Calculated properties

formula  symmetry  case  expt.  functional  remark  result
WMo3Se8  Pmm2  -0.75% isotropic strain within the (010) plane  -  r²SCAN+rVV10  -  computed band gap 0.87 eV
cubic LaCoO3  Pm-3m  at 2.5 GPa  LaCoO3 (perovskite, R-3c) at ambient pressure: band gap 0.5 eV (low-spin state, t2g to eg gap)  LDA  doubtful: the result may owe much to the strain of another method's geometry  computed band gap 0.00 eV
Al6CoIr5  Cmmm  +2% strain along the [100] axis, no transverse cell relaxation  -  GGA-PBE  -  magnetic moment 0.06 μB/atom
wurtzite gallium antimonide  -  -  -  PET-OMat-S (machine-learned potential)  -  volume 30.0 Å³/atom
MnSe  P63/mmc  +1% uniaxial strain along [0001]  -  GGA-PBE  without LO-TO splitting  highest zone-center phonon 191 cm-1
NbPF  Cmmm  -  -  GGA-PBEsol  -  volume 15.9 Å³/atom
cubic barium titanate  Pm-3m  optimized at 4 GPa from an initial I4/mcm cell  BaTiO3 (cubic perovskite, Pm-3m) at ambient pressure: bulk modulus 200 GPa  rigid-ion Morse (force field)  -  bulk modulus 181 GPa
delafossite copper aluminum oxide  R-3m  biaxially strained by +2.4% in the (0001) plane, cell otherwise fixed  -  PET-OMAD-S (machine-learned potential)  -  energy relative to the unstrained cell 12.53 meV/atom; mean in-plane stress, positive in tension 8.002 GPa
Li6SiWTe8  P-42m  -  -  GGA-PBE  -  volume 36.6 Å³/atom
B2 AlIr  -  -  -  LDA (VWN)  -  mean Fermi velocity 4.257 10⁵ m/s; Drude plasma energy (mean over directions) 4.436 eV; resistivity times mean free path, ρλ (mean over directions) 22.41 10⁻¹⁶ Ω m²
AlGaSc2O6  R3  -  -  GGA-PBEsol  -  formation energy -3.04 eV/atom
ferruccite (sodium tetrafluoroborate)  Cmcm  -  -  GGA-PBE  -  computed smallest direct gap 7.981 eV